| crystal | symmetry | case | functional | result |
|---|---|---|---|---|
| Hf₂TiTe₆ | P3̄m1, No. 164 | - | r2SCAN+D3(BJ) | density of states within about 0.4 eV of the Fermi energy 0.315 states/eV per atom |
| NbMoCoAl₉ | P312, No. 149 | Zn_Al (site 3 of 4), 1 in every 27 substituted | mBEEF | density of states within about 0.4 eV of the Fermi energy 0.613 states/eV per atom |
| Au₁₂CuIn₃ | P4/mmm, No. 123 | - | DFT-PBEsol | density of states within about 0.4 eV of the Fermi energy 0.325 states/eV per atom |
| HfTa₂SnSe₈ | P2/m, No. 10 | neutral Ta_Se (next to 1 Sn and 2 Ta), 36-atom supercell | HSE06+D3(BJ) | density of states within about 0.4 eV of the Fermi energy 0.188 states/eV per atom |
| CV2 | P-3m1 | Fe substituting for V, 1 in 18 | DFT-HSE06 | density of states within about 0.4 eV of the Fermi energy 0.374 states/eV per atom |
| Pt2Cu | C2/m | Zn substituting for Cu (next to 2 Cu and 10 Pt), 8.33% Zn | DFT-r2SCAN | density of states within about 0.4 eV of the Fermi energy 0.780 states/eV per atom |
| NbSiSb | P4/nmm, No. 129 | - | MS-B86bl | density of states within about 0.4 eV of the Fermi energy 0.212 states/eV per atom |
| Nb₂MnIn | P4/mmm, No. 123 | - | DFT-PBEsol | density of states within about 0.4 eV of the Fermi energy 0.742 states/eV per atom |
| Sr₄SiGe₃ | Pmm2, No. 25 | Zn_Ge (site 3 of 3), 1 in every 12 substituted | SG4 | density of states within about 0.4 eV of the Fermi energy 0.428 states/eV per atom |
| LaYPd₄Al₂ | P6̄m2, No. 187 | - | DFT-PBEsol | density of states within about 0.4 eV of the Fermi energy 0.540 states/eV per atom |
| La₂Pt₈P | Cm, No. 8 | - | SCAN+rVV10 | density of states within about 0.4 eV of the Fermi energy 0.421 states/eV per atom |
| Ti4TaRu3Cu2 | Cm | neutral Ti-on-Ru antisite (next to 3 Ta and 5 Ti), 30-atom cell | DFT-PBEsol | density of states within about 0.4 eV of the Fermi energy 0.791 states/eV per atom |
| Hf₃GaC₂ | P6₃/mmc, No. 194 | neutral Ga_Hf (6-fold site), 36-atom supercell | HSEsol | density of states within about 0.4 eV of the Fermi energy 0.202 states/eV per atom |
| La₂Ni₃Ga₂ | P2₁/m, No. 11 | Sn_Ga, 1 in every 8 substituted | r2SCAN+SOC | density of states within about 0.4 eV of the Fermi energy 0.651 states/eV per atom |
| BaSn₂Ge₂ | I4/mmm, No. 139 | neutral V_Ba, 25-atom supercell | r2SCAN+SOC | density of states within about 0.4 eV of the Fermi energy 0.394 states/eV per atom |
| Cu₅Sn | F4̄3m, No. 216 | neutral V_Cu (6-fold site), 24-atom supercell | HSE12s | density of states within about 0.4 eV of the Fermi energy 0.312 states/eV per atom |
| VW₂B₂ | P4/mbm, No. 127 | neutral Hᵢ, 30-atom supercell | DFT-PBEsol | density of states within about 0.4 eV of the Fermi energy 0.461 states/eV per atom |
| Zr₂GaC | R3m, No. 160 | Ge_Ga, 1 in every 7 substituted | BEEF-vdW | density of states within about 0.4 eV of the Fermi energy 0.417 states/eV per atom |
| SrNi₃Si₂ | P6₃/mmc, No. 194 | - | HSE12s | density of states within about 0.4 eV of the Fermi energy 0.333 states/eV per atom |
| Sr2IrNi | R3m | Pd substituting for Ir, 1 in 7 | vdW-DF-C09 | density of states within about 0.4 eV of the Fermi energy 1.028 states/eV per atom |
| WMoS₂Te₂ | P2₁/m, No. 11 | Sb_Mo, 1 in every 4 substituted | rVV10 | density of states within about 0.4 eV of the Fermi energy 0.438 states/eV per atom |
| CrB-type YSi | Cmcm, No. 63 | Sc_Y, 1 in every 16 substituted | vdW-DF3-opt2 | density of states within about 0.4 eV of the Fermi energy 0.542 states/eV per atom |
| PtInF₆ | P1̄, No. 2 | neutral Hᵢ, 32-atom supercell | DFT (LDA) | density of states within about 0.4 eV of the Fermi energy 0.265 states/eV per atom |
| Sc₂Hf₃ZrZn₆ | I4mm, No. 107 | - | HSE12s | density of states within about 0.4 eV of the Fermi energy 0.512 states/eV per atom; ΔH_mix relative to ScZr₂Zn₃ (P4/mmm) and ScHf₂Zn₃ (P4/mmm) -0.647 meV atom⁻¹ |
| NbWCl₈ | C2, No. 5 | - | SCAN+rVV10 | density of states within about 0.4 eV of the Fermi energy 0.352 states/eV per atom |
| SnW₃Se₈ | P3̄m1, No. 164 | - | r2SCAN+rVV10 | density of states within about 0.4 eV of the Fermi energy 0.515 states/eV per atom |
| Pt₉Pd₂Sb | P4/mmm, No. 123 | Au_Pd, 1 in every 8 substituted | r2SCAN+rVV10+SOC | density of states within about 0.4 eV of the Fermi energy 1.041 states/eV per atom |
| Y₂Pt₄CuGe₃ | P4̄m2, No. 115 | neutral V_Pt (site 2 of 3), 30-atom supercell | r2SCAN+SOC | density of states within about 0.4 eV of the Fermi energy 0.493 states/eV per atom |
| Pt₂Sn₃ | P6₃/mmc, No. 194 | - | optB88-vdW | density of states within about 0.4 eV of the Fermi energy 0.340 states/eV per atom |
| Ti₃Sn | Pm3̄m, No. 221 | substitutional vanadium impurity at the Sn site, 1 in every 8 substituted | HSEsol | density of states within about 0.4 eV of the Fermi energy 0.861 states/eV per atom |
| orthorhombic SrCuO₂ | - | In_Sr, 1 in every 8 substituted | DFT-r2SCAN | density of states within about 0.4 eV of the Fermi energy 0.228 states/eV per atom |
| Pt₂Ag₃ | P2/m, No. 10 | - | DFT-r2SCAN | density of states within about 0.4 eV of the Fermi energy 0.438 states/eV per atom |